DFT results

Q: What does DFT-r2SCAN give for substitutional Al on the Hf site in the TiN(001)/m-HfO2(010)/TiN(001) MIM stack, O-rich by 3.7 per nm² (8.4 Å from the electrode's outer plane at interface 1, in the monoclinic HfO2, at a site bonded to 7 O, 9.4×10¹³ per cm²) (remark: one site in one model)?
A: The charge state at the electrode's Fermi level is -1 e, the number of Bader electrons that the electrode gains from the defect is -0.46, the Bader charge of the Al atom is 2.60 e and the length of the Al atom's shortest bond, to O is 1.860 Å.